DFT results

At the SevenNet-l3i5 (machine-learned potential) level, Cd3ZnCsPAs2 (Fmmm) shows a Debye temperature Θ_D from the average sound velocity of 155.3 K.